gas-phase ion-pair formation e⁻ + InH(OEt) → In(OEt)⁺ + H⁻ + e⁻
functional: PBE0-D3(BJ)//ωB97X-D3(BJ)
remark: not checked against measurements
E<sub>th</sub> (thermochemical, 0 K): 8.36 eV

gaseous CBrI2, name: bromodiiodomethyl radical
functional: ωB97M-V//ωB97X-D3(BJ)
adiabatic ionisation energy: 7.60 eV

the second transition state in the aqueous cleavage of the Si-O bond of Si(OSiH3)(OH)2-OSiH3 (a cluster model of SiO2) by water, 3 further explicit waters, in pure water, associative path; at this point: 2 H transfers
functional: B3LYP-D4/C-PCM
r(Si–O_leaving): 1.754 Å
abs(ν<sub>imag</sub>): 642 1/cm

a 5-atom Mo cluster on TiN(111), with a full layer of O in the places of the next N, and H on one O in three, lowest heaped or upright form
functional: r²SCAN+rVV10
remark: an idealized termination
shortest Mo-Mo internuclear distance in the cluster: 2.29 Å
shortest bond length to surface O: 2.10 Å
overall charge state of the cluster from Bader charge analysis: 1.50 e
sum of the Hirshfeld spin moments of the cluster atoms: 0.1 μB
adhesion energy relative to the free cluster frozen in its supported geometry (positive = bound): 4.84 eV

hcp Pb (space group P63/mmc), r2SCAN structure
functional: HSE06
⟨v<sub>F</sub>⟩: 14.8 ×10⁵ m/s

aqueous Si–Br bond breaking by H2O with H<sub>3</sub>PO<sub>4</sub> as promoter in Si(SiH<sub>3</sub>)<sub>3</sub>–Br (cluster model for Si following halogen-based etching), 3 further explicit waters, etchant at 1 mol/L, associative path
functional: ωB97M-V/SMD//B3LYP-D4
remark: this method missed its lab check; the change with temperature is unreliable; rough, as its top isn't a saddle
effective activation Gibbs energy at 80 °C (maximum rise above the lowest preceding minimum, reactants included): 47.9 kJ/mol
decadic logarithm of the Eyring–Polanyi rate per bond in s⁻¹ at 80 °C with etchant at 1 mol dm⁻³: 5.8
effective activation Gibbs energy at 160 °C (maximum rise above the lowest preceding minimum, reactants included): 62.4 kJ/mol
decadic logarithm of the Eyring–Polanyi rate per bond in s⁻¹ at 160 °C with etchant at 1 mol dm⁻³: 5.4

bare monoclinic ZrO2(-111), N atom (bonded to 2 C and Hf, and to Zr of the surface; one of 2 alike) of intact adsorbed Hf(NMe2)4, coverage 0.75 per nm²
functional: r²SCAN ΔSCF on r²SCAN+rVV10 geometries
remark: its lab check passed, but had no case like this
E<sub>B</sub>(N 1s) (adsorbate-free surface E<sub>vac</sub> = 0, calibrated to one experimental line): 402.65 eV

α-SnO (space group P4/nmm), Ru on Sn's site, with the pure elements as reservoirs
functional: r²SCAN+rVV10 with HSE06 band edges
remark: an unsure finite-size correction; not checked against measurements
E<sub>form</sub> (E<sub>F</sub> at midgap): 3.21 eV
most stable charge state with the Fermi level at midgap: 0.00 e

elementary step Al(CH<sub>3</sub>)<sub>2</sub>F* + * → Al(CH<sub>3</sub>)<sub>2</sub>* + F* on W(110)
functional: harmonic transition-state theory on rev-vdW-DF2
remark: this method missed its lab check on barriers; a bond is so stretched that an adsorbate may be little more than its pieces
200 °C forward rate constant, log10(k/s⁻¹): 6.0
300 °C forward rate constant, log10(k/s⁻¹): 7.4
400 °C forward rate constant, log10(k/s⁻¹): 8.4

overlayer of HfO<sub>2</sub> on (001)-oriented InP terminated by indium atoms, Hf atom (bonded to 8 O at 2.03 to 2.78 Å; 3.4 Å into the amorphous HfO2 from the interface) in a stack
functional: HSE06
remark: one small model of the interface
IAO-derived net atomic charge q(Hf) in the ground state: 1.52 e

hydrogenation of the surface acac ligand to Hacac* by HCOOH*, leaving HCOO*, on Ir(211), Hacac: acetylacetone (enol), acac: acetylacetonate
functional: r²SCAN+rVV10//rev-vdW-DF2
remark: not checked against measurements
reaction energy at infinite separation of the adsorbed species: -0.70 eV

pristine GaAs(110), In atom (in C2H6In; bonded to 2 C, and to As of the surface) of reacted InMe3 (split into C2H6In (on As) and CH3 (on Ga)), coverage 0.74 per nm²
functional: r²SCAN+rVV10
remark: other products may be lower
d(In–C): 2.16 Å
bond length between adsorbate In and surface As: 2.64 Å
height z (z = 0 at the top heavy atom of the adsorbate-free surface): 1.3 Å